{"compound": "S solute atom at the [1-10]-axis Σ11 symmetric tilt CSL boundary on the (113) plane of fcc Ir", "system": "A = 0.86 nm² per solute", "method": "r²SCAN", "remark": "not checked against measurements", "free-surface segregation energy from a substitutional site in bulk Ir (negative if bound) (solute at its most stable site on either fracture surface) [eV]": -5.00}